First-principles data

Within HISS, oxygen-vacancy–hydrogen complex near the interface of an amorphous SiO2 film on amorphous InGaZnO4 (d_int = 1.6 Å (in a-SiO2, from interface #1)) (remark: one site in one model; the passivant doesn't stay bonded at the defect; an unsure charge correction; the same calculation in HSE06 missed its lab check) is found to have an E_t − E_v (+3/+1), a-InGaZnO4 of 3.35 eV.
A freestanding nanowire (growth direction [100], diameter 0.98 nm) of tetragonal TaP (space group I41md, No. 109) (16 atoms/cell, cell formula Ta8P8, 300 K, I ∥ wire axis) was studied in DFT-r2SCAN (remark: not checked against measurements; magnetic here, unlike the bulk, perhaps spuriously), where its Sharvin conductance equals 1.73 G₀, its ballistic conductance per unit cross-sectional area equals 0.177 ×10¹⁵ S/m², its ratio of ballistic conductance per cross-sectional area to that of the bulk equals 3.47, its conductivity ratio σ/σ_bulk assuming equal, constant relaxation times equals 1.42 and its majority-spin fraction of the ballistic conductance equals 62 %.
a missing O atom at the (010) 180° domain wall of ferroelectric orthorhombic Hf0.5Zr0.5O2 (space group Pca2₁) (with tetragonal displacements inverted across the wall and no slip of the polar layers, giving local Pbca order, alternating cation planes normal to c, charge state +2, 3-fold coordinated oxygen site at (0.25, 0.75, 0.25) in reduced coordinates of the nonpolar parent, 53 Å² of wall per defect, wall motion taking oxygen across the cation plane) was studied in r2SCAN on r2SCAN+rVV10 geometries (remark: not checked against measurements), where its barrier to domain-wall motion in the defect-free reference, same wall area equals 0.774 eV.
Within transition-state theory on optB88-vdW//r2SCAN+rVV10, the reaction O-H* + SiH3(nBu) → O-SiH2(nBu)* + H2 (SiH3(nBu) = butylsilane) on amorphous Al2O3 with 7.2 OH per nm² (1.11 nm² cell, gas at 10 Pa) (remark: r2SCAN+rVV10 missed its lab check on sticking probabilities; a higher saddle may lie on the way; one patch of a glass that a learned potential made; the slab has a lower form) is found to have a decadic logarithm of the reverse reaction rate constant, k in s⁻¹, at 250 °C of -3.8 and a log10 of the reaction probability per surface collision at 250 °C of -7.6.
The (O_N–C_Si) defect complex in beta-Si3N4 (charge -2, spin 1/2, on the N site with 3 Si at a mean 1.74 Å, about C1 symmetry, nucleus: C with 2 N at 1.45 to 1.46 Å and 1 Si at 1.95 Å, part of the defect and with the most spin) was studied in DD-PBE0 on HSE06 geometries, where its ¹³C Fermi contact term a equals 176 MHz, its b(¹³C) (where A∥ = a + 2b) equals 77.0 MHz and its net unpaired spin inside the atomic Voronoi polyhedron equals 0.700 electrons.
Within DFT-HSE06, O on N's site in free-standing monolayer h-BN is found to have a stable defect charge q (E_F = midgap) of 1 e, a most positive stable charge state of 1 e and a smallest stable q (signed) of 0.00 e.
Within rev-vdW-DF2, the band of the antisymmetric deformation of SiH3 bonded to Si (2 modes per cell) at the reacting site after the step SiH4(g) → SiH3* + H* (at the two atoms of one dimer (bare Si and bare Si)) on clean Si0.25Ge0.75(001)-2×1 (in-plane cell area of 2.5 nm²) (remark: not checked against measurements; the product may have lower forms) is found to have an infrared intensity per cell for polarization perpendicular to the surface of 4.0 km/mol.
Sn on Si's site in α-quartz SiO2 (space group P3221) (charge -1, spin 1/2, about C1 symmetry, nucleus: O with 2 Si at 1.61 to 1.62 Å, 3.33 Å from the atom with the most spin) was studied in PBEsol on HSE06 geometries (remark: a lower, rearranged state exists), where its ¹⁷O isotropic hyperfine coupling constant equals -20.8 MHz, its A_dip(¹⁷O) (A∥ = A_iso + 2A_dip) equals -1.66 MHz, its nuclear quadrupole coupling constant of ¹⁷O equals -5.21 MHz and its net unpaired spin inside the atomic Voronoi polyhedron equals 0.036 electrons.
Within rev-vdW-DF2, the formation of CH3* and N* from CH3N* on the Mo/N-terminated β-Mo2N(001) slab (remark: not checked against measurements) is found to have an energy change of the surface reaction, each species adsorbed on its own of -0.32 eV.
Within DFT-r2SCAN, an In atom (bonded to 5 O and 1 H; to 6 O without the defect; 2.07 Å from the defect) at an O vacancy holding one H (charge -1; as H on metal; the missing O was bonded to 3 In and 1 Zn; nearest metals Zn at 1.6 Å, In at 2.1 Å, In at 2.2 Å, In at 3.6 Å and In at 3.7 Å) in amorphous oxide with a metal composition of In:Ga:Zn = 4:1:1 (remark: such values missed their lab check, which had only other elements; a learned potential made the glass; it may ionize in a larger cell; metals trap two of the electrons, and in HSE06 such forms are almost never as stable as charge +1; includes a lasting rearrangement of the glass) is found to have a C_Q(¹¹⁵In) of -135 MHz and an EFG tensor asymmetry of 0.78.
The (Si_Hf–C_O) defect complex in baddeleyite-type HfO2 (charge +3, at a 3-fold site of O, C1 symmetry, local vibrational mode: the highest of 2, mainly a stretch of O-C) was studied in DFT-r2SCAN (remark: its lab check passed, but had no case like this), where its ω_harm equals 1256 1/cm, its ω_harm (¹²C → ¹³C at the defect's C) equals 1225 1/cm, its harmonic LVM frequency ω with ³⁰Si instead of ²⁸Si as the defect Si atom equals 1255 1/cm and its ω_harm (¹⁶O→¹⁸O, one O at 1.33 Å from defect C) equals 1234 1/cm.
one tungsten atom on free-standing graphene with a double vacancy whose 4 edge atoms are replaced by nitrogen (at the saddle point for penetration through the sheet) was studied in r2SCAN+rVV10, where its out-of-plane distance from the center plane of the sheet equals 0.00 Å, its net atomic charge of W from Bader analysis equals 1.82 e, its minimum W–N distance equals 1.97 Å and its sheet deformation energy equals 1.29 eV.
Within PBEsol on r2SCAN geometries, Ta_Cu at the (111) intrinsic stacking fault in cubic Cu (space group Fm-3m, No. 225) (remark: not checked against measurements) is found to have an E_seg at the site nearest the fault plane, negative for binding of 0.014 eV and a segregation energy at the lowest-energy site near the fault (negative = bound) of -0.027 eV.
Within r2SCAN+rVV10, H2 adsorbed on disordered RuO2 layer on Ru(0001), with 3.8 OH per nm² (a model of ruthenium's native oxide) (A = 1.57 nm² per cell) (remark: not checked against measurements; one patch of a glass that a learned potential made) is found to have a molecular adsorption energy (negative if bound) of -0.27 eV.
Sc3Ni4Ge4 (space group Immm) (r2SCAN structure, axes a < b < c) was studied in LAK + Boltzmann transport with a constant mean free path (remark: the same calculation in r2SCAN missed its lab check), where its ordinary R_H at 295 K (H ∥ a, low-field limit, negative if electron-like) equals 2.11 ×10⁻¹⁰ m³/C, its weak-field ordinary Hall coefficient at 295 K with the magnetic field along the b axis equals 1.88 ×10⁻¹⁰ m³/C, its ordinary part of the weak-field Hall coefficient at 295 K for H//c (R_H < 0 if electron-like) equals 0.499 ×10⁻¹⁰ m³/C and its ordinary ⟨R_H⟩ (295 K, B → 0, orientation average) equals 1.50 ×10⁻¹⁰ m³/C.
regular O site near the interface between amorphous InGaZnO4 and amorphous HfO2 on top of it (3.3 Å into the amorphous HfO2 from interface 2, total charge +1, reaction: O-H → H on another O, sought towards the channel's middle) was studied in HISS (remark: one path at one site in one model; the reactants have a lower arrangement; the products have a lower arrangement; not checked against measurements), where its reaction energy equals -0.13 eV.